Calculated properties

formula, symmetry, case, method, remark, result
NbRuN, P4/nmm, -, PBEsol, -, bulk modulus B0 307 GPa
InGa2Al4N7, R3m, "neutral Al vacancy (V_Al) (site 3 of 4), 42-atom supercell", mBEEF, "doubtful: the moment doesn't fit the electron count, so bands are partly filled on this k-mesh", total spin magnetic moment of the cell 2.818 Bohr magnetons; largest on-site spin moment 0.505 Bohr magnetons